Calculated properties

crystal, symmetry, method, result
tetragonal B4C3Co4Y3, I4/mmm, r²SCAN with spin–orbit coupling, magnetocrystalline anisotropy coefficient -0.71 MJ/m³; magneto-crystalline anisotropy energy E_MCA -0.18 meV per magnetic atom
orthorhombic GaIn5, Cmmm, r2SCAN meta-GGA, ε′(633 nm) -43; imaginary part of the dielectric constant at a wavelength of 633 nm 20
BaYAgTeSe2, Cmcm, HSE06 hybrid DFT, theoretical bandgap 1.7 eV
hexagonal Ga3Ge2La3Rh, P-62m, r2SCAN meta-GGA, free-carrier plasma energy without interband screening 2.67 eV; minimum unscreened ħω_p over polarizations 2.26 eV; energy of the lowest-lying plasmon 13.83 eV; total solar absorptance of an opaque surface 47 %; daylight transmission at 10 nm thickness 18 %; hyperbolic bandwidth 0.00 eV
orthorhombic BaSe3Zr, Pnma, r²SCAN+rVV10, closest Zr–Se contact distance 2.57 Å; closest Ba–Se contact distance 3.29 Å
hexagonal CaGa3Pd2, P6/mmm, r2SCAN meta-GGA, V_zz at the Pd nucleus 4.56 ×10²¹ V/m²; η_Q(Pd) 0.69; Pd quadrupolar coupling magnitude 72.8 MHz; highest Pd NQR frequency 20.3 MHz
Fe2Ir, Cmcm, r2SCAN meta-GGA, mean atoms-in-molecules (AIM) charge on Fe 0.47 e; mean atoms-in-molecules (AIM) charge on Ir -0.95 e
Ni2CuB, C2/m, r2SCAN meta-GGA, mean atoms-in-molecules (AIM) charge on Ni 0.05 e; mean atoms-in-molecules (AIM) charge on Cu 0.07 e; mean atoms-in-molecules (AIM) charge on B -0.18 e
trigonal As2K2S6Zr, P-3, r²SCAN+rVV10, B/G ratio 1.91; longitudinal sound velocity 4.49 km s⁻¹; transverse sound velocity 2.49 km s⁻¹; Debye-averaged speed of sound 2.77 km s⁻¹; θ_D 281 K; minimal lattice thermal conductivity (k_min) 0.61 W/(m K)
hexagonal LaMg3Zn3, P63/m, r2SCAN meta-GGA, E_f -0.2 eV per atom
RbLaMnWO6, P21, r²SCAN+U, electron DOS effective mass 3.1 m_e; N_C (300 K) 1.4e+20 cm⁻³; E(next same-spin CB) − E(lowest CB) 0.08 eV; valence-band hole effective mass 7.4 m_e; valence-band density-of-states effective mass 11 m_e; 300 K effective density of valence-band states N_V 8.8e+20 cm⁻³
monoclinic CrO3, P21/c, r²SCAN+rVV10, mean atoms-in-molecules (AIM) charge on Cr 2.17 e; mean atoms-in-molecules (AIM) charge on O -0.72 e
tetragonal AlCo2Sc3, P4/mmm, r2SCAN meta-GGA, worst-axis ρ_0λ 297 ×10⁻¹⁶ Ω m²
monoclinic Eu2I5Rb, P21/c, r²SCAN+rVV10, mean atoms-in-molecules (AIM) charge on Rb 0.83 e; mean atoms-in-molecules (AIM) charge on Eu 1.48 e; mean atoms-in-molecules (AIM) charge on I -0.76 e
tetragonal Ge2RhTi2, P4/mbm, r2SCAN meta-GGA, ε′(633 nm) 7.5; imaginary part of the dielectric constant at a wavelength of 633 nm 22
orthorhombic Ni8P2Si, Immm, r2SCAN meta-GGA, ε′(633 nm) -7.8; imaginary part of the dielectric constant at a wavelength of 633 nm 18
tetragonal ClCsLi2Te, I4mm, r²SCAN+rVV10, electron DOS effective mass 0.47 m_e; N_C (300 K) 8.2e+18 cm⁻³; CB1–CB2 separation 0.54 eV; valence-band hole effective mass 1.2 m_e; valence-band density-of-states effective mass 7.1 m_e; 300 K effective density of valence-band states N_V 4.8e+20 cm⁻³
cubic AgF6Fr2Y, Fm-3m, r2SCAN meta-GGA, closest Y–F contact distance 2.17 Å; closest Ag–F contact distance 2.47 Å; closest Fr–F contact distance 3.29 Å
rhombohedral Co7Fe2Y3, R-3m, r²SCAN with spin–orbit coupling, net spin magnetization 0.93 T
TlCoCl3, Pbca, r²SCAN+U, 11 component of the elastic stiffness tensor in Voigt notation 44.8 GPa; 12 component of the elastic stiffness tensor in Voigt notation 13.5 GPa; 13 component of the elastic stiffness tensor in Voigt notation 8.7 GPa; 22 component of the elastic stiffness tensor in Voigt notation 38.3 GPa; 23 component of the elastic stiffness tensor in Voigt notation 16.3 GPa; 33 component of the elastic stiffness tensor in Voigt notation 37.2 GPa
tetragonal InMgZn2, P4/mmm, r2SCAN meta-GGA, E_f 0.0 eV per atom
monoclinic C3Hf4Ta2Zn3, C2/c, r2SCAN meta-GGA, closest Ta–C contact distance 2.14 Å; closest Hf–C contact distance 2.26 Å; smallest zinc–zinc separation d_min 2.66 Å
orthorhombic PdRu5Zr6, Immm, r2SCAN meta-GGA, ε′(633 nm) 1.1; imaginary part of the dielectric constant at a wavelength of 633 nm 18
trigonal Al2La6Se14Si, P3, r²SCAN+rVV10, pressure derivative of the band gap -38.1 meV/GPa; theoretical dE_g/d ln V 2.11 eV; theoretical dE_g^dir/d ln V 1.09 eV; bulk modulus B 55.5 GPa